Calculated properties

crystal	space group	system	functional	remark	result
a free-standing (001) film of 6 cation layers cut from polar orthorhombic (Pca21) ZrO2	-	polar axis c, with 1 × (OH⁻ added on the positive face and H⁺ added on the negative face) per 27 Å² cell	r²SCAN+rVV10	not checked against measurements	film-center polar displacement along the bulk polar direction divided by the bulk polar displacement 110 %; magnitude of the in-plane cation–anion polar displacement at the film center 0.007 Å; mid-slab polar offset of cations from anions in the direction of the positive surface 0.317 Å
Mo(NH)Br bound to the (001) face of β-Mo2N terminated by both molybdenum and nitrogen	-	-	rev-vdW-DF2	-	total net Bader charge summed over the adsorbate atoms -0.63 e; ΔWF on adsorption, 1.08 nm² per adsorbate -0.18 eV; highest unscaled harmonic adsorbate frequency ω_max 3410 1/cm
Al interstitial in a-MgAl2O4	-	total charge 0, sample mean over the set of cells	r²SCAN	not checked against measurements; a learned potential made the glass; charge or spin leaves the guest in some cells	overall barrier to travel 10 Å from the most stable position 2.31 eV
RhCl(CO)2* → Rh(CO)2* + Cl* on Al/Rh-terminated RhAl(110)	-	-	rev-vdW-DF2	this method puts whole depositions too far uphill	ΔrE for separately adsorbed species -0.73 eV
H at the Σ11 (113)[1-10] symmetric tilt grain boundary in fcc Ir	-	solute coverage 1.17 atoms/nm²	GGA-PBEsol	the same calculation in r2SCAN missed its lab check	most negative segregation energy among the sites, from the most stable site in bulk Ir (negative = attractive) -0.38 eV
metallic rhodium	Fm-3m	relaxed [100] tensile loading at a fixed hydrostatic pressure of −2 GPa, stress and strain measured from equilibrium at that pressure	r²SCAN	not checked against measurements; run without spin, though a magnetic state lies lower at the highest stress; in r2SCAN an instability sets in before the peak	ideal tensile strength σ_ideal at the first Cauchy stress maximum 35.0 GPa; engineering strain at the peak of the tensile stress–strain curve 30 %
amorphous SiO2 slab bearing 4.1 OH per square nanometer of surface	-	band of the umbrella of CH3 bonded to C (mixed with the wag of CH2 bonded to C and N; 4 modes per cell) at the reacting site before the step O-H* + O-Hf(NEtMe)3* → (O)2Hf(NEtMe)2* + HNEtMe (earlier: Hf(NEtMe)4 binds at O-H and loses NEtMe as HNEtMe), slab model with a cell area of 1.5 nm²	rev-vdW-DF2	not checked against measurements; one small patch, and a learned potential made the glass	infrared intensity per cell for polarization perpendicular to the surface 12 km/mol
the reaction MoCl4* + B* → MoCl3* + BCl* on Mo(110) precovered with 23.2 B per nm²	-	1.12 nm² cell	optB88-vdW//rev-vdW-DF2	the same calculation in rev-vdW-DF2 missed its lab check on clean surfaces' barriers; an adsorbed state may be short-lived; the barrier may be too high, as the path starts above the reactants' lowest state	activation barrier from reactants adsorbed at infinite separation 0.92 eV
the gas-phase dissociative ionization e⁻ + WCl2(NH2) → WCl(NH2)⁺ + Cl + 2 e⁻	-	-	ωB97M-V//ωB97X-D3(BJ)	not checked against measurements	thermodynamic energy threshold E_thr at 0 K 11.93 eV
reaction Ni(iPr-amd)2* + H* → Ni(iPr-amd)* + HiPr-amd* on Ni-terminated δ-Ni2Si(100) (axes b < a < c)	-	HiPr-amd: N,N'-diisopropylacetamidine, iPr-amd: N,N'-diisopropylacetamidinate	r²SCAN+rVV10//rev-vdW-DF2	this method puts whole depositions too far uphill	ΔrE for separately adsorbed species -1.86 eV
gas-phase dissociative ionization e⁻ + SeMe(SiH3) → Se(SiH3) + CH3⁺ + 2 e⁻	-	-	r²SCAN-D4//ωB97X-D3(BJ)	not checked against measurements	thermodynamic energy threshold E_thr at 0 K 12.61 eV
intermetallic Y3Ru	Pnma	after r2SCAN structural relaxation, unit cell with c < a < b	HSE	-	ballistic conductance per unit area across the (001) plane 0.217 ×10¹⁵ S/m²; ballistic conductance per unit area across the (100) plane 0.168 ×10¹⁵ S/m²; ballistic conductance per unit area across the (010) plane 0.229 ×10¹⁵ S/m²; ballistic conductance per unit area across the (110) plane 0.190 ×10¹⁵ S/m²; ballistic conductance per unit area across the (101) plane 0.198 ×10¹⁵ S/m²; ballistic conductance per unit area across the (011) plane 0.216 ×10¹⁵ S/m²